Simulation summary

InAlP2 (P-4m2), interstitial Li by DD-RSH-CAM → nearest-neighbor Li-P distance (charge state +1) 2.40 angstrom